Computed values

## 2H-aluminum nitride, Pt-for-Al substitution (Pt(Al)), charge +2, spin 1/2, about Cs symmetry, nucleus: Pt with 4 N at 1.97 to 2.03 Å, part of the defect and with the most spin
DFT-HSE06 results
remark: transition-metal guests' couplings missed their lab check; the orbital term is left out, and may be large
b(¹⁹⁵Pt) (A_∥ = a_iso + 2b): 288 MHz

## diamond cubic Si in Fd-3m, Pt on Si's site next to Sb on Si's site, charge 0, spin 1/2, about Cs symmetry, nucleus: Pt with 3 Si at 2.30 to 2.33 Å and 1 Sb at 2.55 Å, part of the defect and with the most spin
DFT-HSE06 results
remark: transition-metal guests' couplings missed their lab check; the orbital term is left out, and may be large
b(¹⁹⁵Pt) (A_∥ = a_iso + 2b): 304 MHz

## alpha-alumina in R-3c, no. 167, Pt-for-Al substitution (Pt(Al)), charge -1, spin 1, about C3 symmetry, nucleus: Pt with 6 O at 2.09 to 2.22 Å, part of the defect and with the most spin
DFT-HSE06 results
remark: transition-metal guests' couplings missed their lab check; the orbital term is left out, and may be large
b(¹⁹⁵Pt) (A_∥ = a_iso + 2b): -24.9 MHz

## rutile germanium dioxide in P4_2/mnm, no. 136, Pt-for-Ge substitution (Pt(Ge)), charge +1, spin 1/2, about D2h symmetry, nucleus: Pt with 6 O at 1.91 to 1.95 Å, part of the defect and with the most spin
PBEsol on HSE06 geometries results
remark: transition-metal guests' couplings missed their lab check; the orbital term is left out, and may be large
b(¹⁹⁵Pt) (A_∥ = a_iso + 2b): -159 MHz